Ba3Zn4Ga4 (space group Immm) | r²SCAN | states at the Fermi level: 0.67 per eV per atom
Ni4Pt5 (space group I4/mmm, tetragonal) | r²SCAN | states at the Fermi level: 1.19 per eV per atom
Cs2PaPb2S6 (space group C2/m, monoclinic) | r2SCAN+rVV10 | states at the Fermi level: 0.48 per eV per atom
Pd3Rh2Y (space group Cmmm, orthorhombic) | r²SCAN | states at the Fermi level: 0.81 per eV per atom
GdIrOsSi2 (space group I-4m2, tetragonal) | r²SCAN | states at the Fermi level: 0.31 per eV per atom
SrLaIn (space group P3m1) | r²SCAN | states at the Fermi level: 0.20 per eV per atom
Ca2PtGa2 (space group C2/m) | r²SCAN | states at the Fermi level: 0.52 per eV per atom
AlLa6Zn3 (space group P21/m, monoclinic) | r²SCAN | states at the Fermi level: 0.84 per eV per atom
AgPt3Y4 (space group Pm, monoclinic) | r²SCAN | states at the Fermi level: 0.60 per eV per atom
IrPdZr3 (space group Cmcm, orthorhombic) | r²SCAN | states at the Fermi level: 0.89 per eV per atom
C3P3Ti2V4 (space group C2/c, monoclinic) | r²SCAN | states at the Fermi level: 0.32 per eV per atom
MgZr6Bi (space group Amm2) | r²SCAN | states at the Fermi level: 0.92 per eV per atom
Co3PdPt12 (space group P4/mmm) | r²SCAN | states at the Fermi level: 0.87 per eV per atom
Ag4Ba2Mg5 (space group Fmmm, orthorhombic) | r²SCAN | states at the Fermi level: 0.43 per eV per atom
InLa3Zn2 (space group P4/mmm, tetragonal) | r²SCAN | states at the Fermi level: 0.88 per eV per atom
CaCu2Si4Y (space group Amm2, orthorhombic) | r²SCAN | states at the Fermi level: 0.24 per eV per atom
Cs2CuF12Ni3 (space group R-3m, rhombohedral) | r2SCAN+U | states at the Fermi level: 0.027 per eV per atom
ZnIn4Sn (space group P21/c) | r²SCAN | states at the Fermi level: 0.40 per eV per atom
AsLa6P3S2 (space group C2/m, monoclinic) | r2SCAN+rVV10 | states at the Fermi level: 0.31 per eV per atom
BiSb2Sc3 (space group C2/c, monoclinic) | r2SCAN+rVV10 | states at the Fermi level: 0.15 per eV per atom
WRh5Ir4 (space group P1) | r²SCAN | states at the Fermi level: 0.96 per eV per atom
AuCuSe3Te (space group P21/m, monoclinic) | r²SCAN | states at the Fermi level: 0.017 per eV per atom
Ag2AsBiTe4 (space group P2/m, monoclinic) | r2SCAN+rVV10 | states at the Fermi level: 0.18 per eV per atom
Hf2Pd4Si4Zr (space group Immm, orthorhombic) | r²SCAN | states at the Fermi level: 0.16 per eV per atom